Computed values

With PBEsol, we obtain for polar orthorhombic HfO$_2$ (space group 29) with cation-site Nd at 6.25% and compensating O vacancies on 1.56% of the O sublattice ((001) film at +2% biaxial strain, one quasi-random Hf30Nd2O63 cell) (remark: not checked against measurements) a ⟨ε^S⟩, static relative permittivity of 25.6, an ε$_{zz}$^S (static, z along the film normal) of 26.0, a mean optical dielectric constant of 5.08, an ε$_{aa}$(0) at fixed strain, a being the long axis of 21.9, a static dielectric constant along b at fixed strain of 28.9 and a low-frequency dielectric constant along [001], the polar axis, at constant strain of 26.0. Calculations on the gas-phase dissociation Ta(NtBu)F3⁺ → Ta(NtBu)F2 + F⁺ with ωB97M-V//ωB97X-D3(BJ) (remark: not checked against measurements) yield a dissociation energy D_0 of 14.77 eV. Calculations on an O atom (bonded to 2 In and 1 Zn at 1.89 to 2.17 Å) in amorphous In-Ga-Zn oxide (In:Ga:Zn = 2:2:1) (defect-free, quenched sample 6) with LAK on r2SCAN geometries (remark: such values missed their lab check; a learned potential made the glass) yield an electric quadrupole coupling constant C_Q of the O-17 nucleus of 3.21 MHz. Calculations on an ordered monolayer of the carboxylic acid C7H6O2 (R-COOH → RCOO* + H*, R = phenyl, H* on a surface anion) on TiO$_2$ (anatase, (101) surface, no adsorbates) with BEEF-vdW on rev-vdW-DF2 geometries (remark: not checked against measurements; a small difference, which magnifies errors; at one density or more, protons moved, so the layer isn't quite the equation's product) yield a grafting energy per additional molecule between grafting densities of 3.45 and 5.17 nm⁻² (negative = favourable) of -0.2 eV. With r2SCAN+rVV10, we obtain for wurtzite-structure AlN with 16.7% of its cation sites occupied by Lu ((0001) film at -1% biaxial strain, one quasi-random Al40Lu8N48 cell, uniform polarization reversal through the layered hexagonal structure) an anion switching displacement relative to the cations (mean) of 1.193 Å and a path-averaged effective charge of an anion of -2.96 e. With rev-vdW-DF2, we obtain for interstitial O at the coincidence interface of Al3Sc(111) with two sheets of graphene (one solute atom per 0.87 nm², matched at 3:16 surface cells, rotated by 30°, graphene strained by 1.8% and 1.8%) (remark: the same calculation in r2SCAN missed its lab check; an idealized interface, with no sites tried inside the graphene) a Rice-Wang strengthening energy η per solute atom (η < 0 for embrittlement, solute on the graphene side after separation) of 5.35 eV. With DD-PBE0, we obtain for nitrogen incorporated in place of oxygen in an amorphous oxide of In, Ga and Zn in the atomic ratio 5:1:6 (at an O site originally bonded to Zn at 1.97 Å, In at 2.05 Å, In at 2.12 Å, Zn at 2.33 Å) (remark: a learned potential made the glass; not checked against measurements, and a related check on crystals missed; a single hole may be bound too weakly; one site in one model) a U_eff of -0.06 eV. With RPBE, we obtain for an O vacancy near the a-HfO$_2$/monolayer-WSe$_2$ interface (2.0 Å into the amorphous HfO2 from interface 1, total charge 0, reaction: the O vacancy + H2 → 2 H on its cations) (remark: one path at one site in one model; the start was held apart, and is no minimum; the H2 is bound to the site; a doubtful saddle; no saddle lies above both ends; not checked against measurements) a forward reaction barrier of 0.00 eV. Calculations on the reaction O-H* + ZnEt2 → O-ZnEt* + C2H6 (first ligand exchange) on hydroxylated α-Al$_2$O$_3$(0001) with 15.3 bridging OH/nm² (1.37 nm² cell) with RPBE//r2SCAN+rVV10 (remark: r2SCAN+rVV10 missed its lab check on barriers) yield a surface reaction barrier from the adsorbed reactant, E$_{act}$ of 0.77 eV, an apparent activation energy (TS relative to the separated reactants) of 1.26 eV, an activation energy of the reverse reaction starting from the adsorbed products of 1.95 eV and an overall barrier height, largest energy difference between any state and a later, higher one, counting desorption of 1.26 eV. With r2SCAN+rVV10//rev-vdW-DF2, we obtain for the reaction Rh(C2H4)2(Cp)* → Rh(C2H4)(Cp)* + C2H4* on Rh(111) precovered with 5.7 NH per nm² (1.57 nm² cell) (remark: the same calculation in rev-vdW-DF2 missed its lab check on clean surfaces' barriers; the slab's lower magnetic state isn't used; it binds differently on the clean surface) a transition-state destabilization relative to the clean surface, both energies referenced to the gas (positive = less stable) of 0.82 eV. With rev-vdW-DF2 with HSE06 band edges, we obtain for Ga incorporated on the Y sublattice in cubic yttria (on the 8a site with 6 O neighbours at a mean 2.28 Å, with the pure elements as reservoirs) (remark: not checked against measurements) an energy of defect formation with the Fermi level at the gap centre of 5.55 eV and a favored charge state for the Fermi level at the gap center of 0.00 e. With ωB97M-V/C-PCM//B3LYP-D4, we obtain for acid attack by aqueous H$_3$O⁺ on the silicon nitride model cluster Si(NHSiH$_3$)(OH)$_2$-NHSiH$_3$ with hydrolysis of its Si–N bond (3 further explicit waters, etchant at 1 mol/L, associative path) (remark: this method missed its lab check) a free energy of the pre-reaction complex with respect to the isolated reactants at 25 °C of 15.9 kJ mol⁻¹, a Gibbs free energy of the first transition state (Si-O bond formation) relative to the separated reactants at 25 °C of 31.6 kJ mol⁻¹, a Gibbs energy change from the separated reactants to the first intermediate (adduct) at 25 °C of 27.9 kJ mol⁻¹, a free energy of intermediate 2 (an adduct) with respect to the isolated reactants at 25 °C of 47.9 kJ mol⁻¹, a Gibbs free energy of the third intermediate (adduct) relative to the separated reactants at 25 °C of -13.3 kJ mol⁻¹ and a ΔG of the product complex vs. separated reactants (25 °C) of -32.9 kJ mol⁻¹. Calculations on H in an interstitial position adjacent to interstitial O in α-quartz silicon dioxide (P3$_2$21, no. 154) (net spin 1 μB at charge 0 and 0 μB at charge -1, in a metastable form at charge -1) with DD-r2SCAN yield a ΔQ in the one-dimensional configuration coordinate diagram (0/-1) of 4.57 amu^½ Å and a largest atom displacement on changing charge state, 0/-1 of 0.52 Å. Calculations on an isolated slab with 4 metal-atom layers built from bulk ferroelectric Pca21 Hf$_{0.5}$Zr$_{0.5}$O$_2$ in the (111) orientation (polar axis c, Hf and Zr in alternate planes, bare) with HSE06 on r2SCAN+rVV10 geometries (remark: not checked against measurements; the k-mesh can miss a band edge) yield an ionization energy I at the face with positive polarization charge of 6.30 eV, an E$_{vac}$ − E$_{VBM}$ at the negative polar surface of 7.91 eV, a χ (P⁺ surface) of 2.09 eV, an electron affinity of the negative polar surface of 3.70 eV and a theoretical band-gap energy (counting any surface states) of 4.21 eV. With r2SCAN, we obtain for C at the Σ3 (111)[1-10] symmetric tilt grain boundary in bcc Nb (most stable site, one solute atom per 0.76 nm²) (remark: a lower structure of the clean boundary exists) a shortest C-Nb distance from the solute of 2.15 Å, a Bader charge on the C solute atom of -1.85 e and an atomic volume of the C solute (Voronoi) of 10.7 Å^3. Calculations on the gas-phase reaction MnCp(CO)3 → MnCp(CO)2 + CO with a collision-limit estimate on r2SCAN-D4//PBE0-D3(BJ) (remark: not checked against measurements; a ground state's spin is unsure) yield a log10 of the upper-bound first-order rate constant (s⁻¹) in the high-pressure limit at 200 °C of -7.6, a log10 of the upper-bound first-order rate constant (s⁻¹) in the high-pressure limit at 300 °C of -3.0 and a log10 of the upper-bound first-order rate constant (s⁻¹) in the high-pressure limit at 400 °C of 0.2. With scalar-relativistic r2SCAN, we obtain for an isolated pair of neutral P and Cr atoms (lowest electronic state found, relative to the separate atoms) (remark: not checked against measurements) an E$_{int}$ at R = 0.5 Å of 761.9 eV, an E$_{int}$ at R = 0.6 Å of 450.5 eV, an E$_{int}$ at R = 0.7 Å of 282.5 eV, an E$_{int}$ at R = 0.8 Å of 173.0 eV, an E$_{int}$ at R = 0.9 Å of 103.9 eV and an E$_{int}$ at R = 1 Å of 63.55 eV. With detailed balance with unit sticking on RPBE//rev-vdW-DF2, we obtain for NiCl$_2$ adsorbed on NiAl(110) exposing both Al and Ni atoms (remark: the same calculation in rev-vdW-DF2 missed its lab check on binding energies) a log10 k$_{des}$(200 °C) in s⁻¹ of -4.0, a log10 k$_{des}$(300 °C) in s⁻¹ of -0.4 and a log10 k$_{des}$(400 °C) in s⁻¹ of 2.1. With r2SCAN on r2SCAN+rVV10 geometries, we obtain for an N atom (bonded to 2 H, and to 2 Ru of the surface) of intact adsorbed NH2 on Ru(0001) with 1 ML of H in fcc sites (coverage 0.99 per nm²) (remark: at best metastable, as a reacted form is lower; a bond of the surface opens) a Bader charge on N in the ground state of -1.14 e, a net Bader charge of the core-ionized nitrogen atom, core-hole charge included of -1.20 e and an adsorbate's uptake of Bader electrons in response to core ionisation (overstates the charge transfer) of 0.64. With HSE06, we obtain for the Si_DB–H complex (Si back-bonded to Ge, O and Si) close to the interface of the HfO$_2$/SiO$_2$ bilayer with Si$_{0.75}$Ge$_{0.25}$(001) fully strained to Si (0.6 Å into the Si0.75Ge0.25 from interface 1, the upper (001) face of Si0.75Ge0.25 against SiO2) (remark: one site in one model; shallow levels aren't counted; a lower structure may be missing) a charge state with the lowest formation energy at every Fermi level in the Si$_{0.75}$Ge$_{0.25}$ gap of 0.00 e. With r2SCAN, we obtain for an O atom (neighbours Ga at 1.82 Å (which has 4 O), Ga at 1.86 Å (3 O), Zn at 1.97 Å (4 O); 3.42 Å from the defect) at an O vacancy holding one H (charge 0; as H on metal; the missing O was bonded to 2 Ga and 1 Zn; nearest metals Ga at 1.9 Å, Zn at 2.5 Å, Ga at 2.7 Å, Zn at 3.1 Å and Zn at 3.2 Å) in amorphous phase of In-Ga-Zn-O with 1:1:2 cation stoichiometry (remark: not checked against measurements; a learned potential made the glass; this form is never the stable one in HSE06) a contact hyperfine parameter for O-17 of -69.7 MHz, a ¹⁷O hyperfine tensor eigenvalue closest to zero of -57.0 MHz, a principal ¹⁷O hyperfine coupling constant of intermediate magnitude of -57.4 MHz and a largest-magnitude principal value of the ¹⁷O hyperfine tensor of -94.8 MHz. Calculations on a stack of MoS2, WS2 and WS2 (bottom to top) in AbA BcB CbC stacking (sites lettered from the bottom, anions in capitals, strained to a common lattice) with rev-vdW-DF2 (remark: not checked against measurements) yield a vertical distance between the adjacent surface atomic planes of layers 1 and 2, counted from the bottom of 3.036 Å and a vertical distance between the adjacent surface atomic planes of layers 2 and 3, counted from the bottom of 3.058 Å. Calculations on the gas-phase reaction CH3N(CH3)CH2C(CH3)O → CH3N(CH2)CH3 + CH3CO with ωB97M(2)//PBE0-D3(BJ) (remark: not checked against measurements) yield a 298 K enthalpy of reaction of 312.1 kJ mol⁻¹. Calculations on the gas-phase dissociative ionization e⁻ + AlH2(OiPr) → AlH2 + OiPr⁺ (rearranged) + 2 e⁻ with r2SCAN-D4//ωB97X-D3(BJ) (remark: not checked against measurements) yield a thermochemical onset at 0 K of 10.41 eV.